Crystal	Space group	System	Functional	Remark	ZPL energy for hole capture by the -1 charge state [eV]	Reorganisation energy λ for hole capture by a centre of charge -1 [eV]	Mean phonon energy ħω for hole capture at q = -1 [meV]	Huang–Rhys factor (lower bound) for hole capture in the -1 charge state	Classical hole capture barrier from the configuration coordinate diagram (initial charge -1) [eV]	Photoluminescence peak energy for radiative recombination of a valence-band hole with the defect in charge state -1 [eV]
Y3ONS2	#12	C dopant on an O site	r2SCAN with HSE06 band edges	further charges may be stable	1.86	0.54	44	12.2	0.81	1.32
Y2K5Si4O13F	#11	Cl dopant on an O site, atomic position 2e: 0.72, 0.25, 0.49	r2SCAN with HSE06 band edges	-	4.36	1.80	62	28.9	0.91	2.56